Computed values

Calculations on a polar Pca2_1 Hf0.5Zr0.5O2(001) slab between two RuAl(110) electrodes held at the same potential (8 cation planes thick, ordered alloy, CsCl-type RuAl strained to fit the film, abrupt single-domain model, polarization counted from cubic fluorite, with 1/2 O removed for each outermost cation at its top interface) with r2SCAN+rVV10 (remark: not checked against measurements) yield an interface-averaged electron Schottky barrier in the up-polarized state minus that in the down-polarized state of 0.05 eV, an up-polarity energy with respect to down polarity of 0.14 J/m2 and a V_top for equally stable P↑ and P↓ states (first order) of -0.12 V.
With HISS, we obtain for a missing Hf atom next to a missing O atom (v_{Hf}–v_{O}) in monoclinic hafnium dioxide (O site with 3 Hf ligands, mean bond length 2.08 Å, net spin moment 2 μB when the charge is +2 and 1 μB when it is +1) (remark: this method missed its lab check) an ε(+2/+1) − Ev of 1.12 eV and an Ec − ε(+2/+1) of 5.45 eV.
Calculations on an O atom (bonded to 3 Ga; 2.58 Å from the defect) at interstitial H (charge -1; as H on metal; nearest metals Ga at 1.8 Å, In at 1.9 Å, Ga at 2.8 Å, Ga at 3.0 Å and Zn at 3.2 Å) in amorphous In-Ga-Zn-O (In:Ga:Zn = 1:4:1) with DFT (r2SCAN) (remark: not checked against measurements; a learned potential made the glass; usually not the lowest form at this charge; without the cell's charged background, about 0.2 eV higher per unit of positive charge; with the core hole its sign may differ) yield an initial-state chemical shift of the O 1s binding energy from its mean in the defect-free film of 0.76 eV and an O 1s binding energy shift in the initial-state approximation, relative to the same atom without the defect of -0.45 eV.
With HSE06 on r2SCAN geometries, we obtain for a Zn atom (neighbours O at 1.93, 1.97, 2.01 and 2.02 Å; nearest metal In at 3.07 Å; 2.23 Å from the defect) at an O vacancy (charge +2; the missing O was bonded to 2 In and 1 Zn; nearest metals Zn at 2.2 Å, In at 2.3 Å, In at 2.9 Å, Ga at 3.0 Å and In at 3.6 Å) in amorphous In-Ga-Zn oxide (In:Ga:Zn = 10:1:1) (remark: such values missed their lab check; a learned potential made the glass) a ⁶⁷Zn C_Q of 27.3 MHz and a quadrupole asymmetry parameter η of 0.25.
Calculations on the elementary step Co(CH2CHCH2)(CO)3* + O* → Co(CH2CHCH2)(CO)2* + CO2* on Co(0001) with optB88-vdW//rev-vdW-DF2 (remark: the same calculation in rev-vdW-DF2 missed its lab check; a ligand is bound by another atom than usual; the saddle is only one stage's, and another may be higher; DFT didn't follow the whole path) yield a barrier height from the separately adsorbed reactants of 1.43 eV.
Calculations on a Cl atom (in AlCl; bonded to Al; accepting an H bond from O) of the adsorbed product of the step O-H* + O-AlMeCl* → (O)2AlCl* + CH4 (earlier: AlMe2Cl monomer binds at O-H and loses Me as CH4) on amorphous InGaZnO4 with a surface OH density of 6.9 nm⁻² (surface coverage 0.86 nm⁻²) with r2SCAN on r2SCAN+rVV10 geometries (remark: one small patch, and a learned potential made the glass; the surface is metastable, as it has a lower form; the product may have lower forms) yield a Bader effective charge of chlorine in the ground state of -0.81 e, a Bader atomic charge q(Cl) in the core-hole final state, hole charge counted of 0.02 e and a ΔN_Bader of the adsorbate (core-hole state minus ground state, overestimates charge transfer) of 0.17.
With hybrid DFT (HSE06), we obtain for Al at the Y position next to Zr at the Y position (Al_{Y}–Zr_{Y}) in C-type yttrium(III) oxide (minimum-energy configuration at every charge state) (remark: the supercell may bias an open shell's anisotropy; not checked against measurements) a variation in defect formation energy with Fermi level at the top of the valence band, charge state +2, isotropic volume change of -1.5% of -254 meV, a variation in defect formation energy with Fermi level at the top of the valence band, charge state +2, isotropic volume change of +1.5% of 239 meV, a change in defect formation energy at -2% biaxial strain in the (001) plane, most favorable orientation, charge state +2, Fermi level at the VBM of -378 meV, a change in defect formation energy at +2% biaxial strain in the (001) plane, most favorable orientation, charge state +2, Fermi level at the VBM of 358 meV, a change in defect formation energy at -1% strain under uniaxial stress along [110] for charge state +2, most favorable orientation, Fermi level at the VBM of -85 meV and a change in defect formation energy at +1% strain under uniaxial stress along [110] for charge state +2, most favorable orientation, Fermi level at the VBM of 54 meV.
With hybrid DFT (HSE06), we obtain for an adatom of Si on free-standing monolayer 1T-PtSe2 (remark: the same atoms are lower as another defect; such values missed their lab check) an ε(0/-1) − Ev of 1.37 eV, an Ec − ε(0/-1) of 0.61 eV and a (0/-1) transition level referenced to vacuum of -4.76 eV.
With DFT (r2SCAN), we obtain for Ca at the La position next to a missing O atom (Ca_{La}–v_{O}) in rhombohedral lanthanum aluminum oxide (minimum-energy configuration at every charge state) (remark: rough, as the host's stress is far from linear; the pair may not be bound; not checked against measurements) a minimum principal component of the elastic dipole tensor, charge state -1, Fermi level at the valence band maximum (positive for expansion) of -7.7 eV, a middle of the three eigenvalues of the elastic dipole P, charge state q = -1, Fermi level pinned at the VBM, P > 0 for expansion of -2.7 eV and a maximum eigenvalue of the elastic dipole tensor Pij for q = -1 and EF = E_VBM (positive = expansive) of -2.4 eV.
With rev-vdW-DF2, we obtain for the elementary step SiCl2N(CH3)2* → N(CH3)2* + SiCl2* over (Ni,Si)-terminated NiSi(010) indexed with b < a < c (remark: not checked against measurements) a reaction energy E_rxn, non-interacting separate adsorbates of -0.32 eV.
Calculations on the product complex of the vapor-phase ligand redistribution MoH(O)2I + SiH4 → MoH2(O)2 + SiH3I (singlet state) with PBE0-D3(BJ)//ωB97X-D3(BJ) (remark: not checked against measurements) yield a relative enthalpy at 298 K (vs. separated reactants) of 18.8 kJ/mol.
Calculations on a Ga atom (bonded to 4 O; 3.26 Å from the defect) at interstitial H (charge +1; as a hydroxyl; nearest metals Ga at 2.3 Å, Ga at 2.3 Å, Ga at 2.5 Å, Ga at 3.3 Å and Ga at 3.3 Å) in amorphous ternary oxide containing gallium and zinc in a mole ratio of 5 to 1 with DFT (r2SCAN) (remark: such values missed their lab check; a learned potential made the glass) yield a nuclear quadrupole coupling constant C_Q of ⁷¹Ga of -16.2 MHz and a quadrupole asymmetry parameter η of 0.80.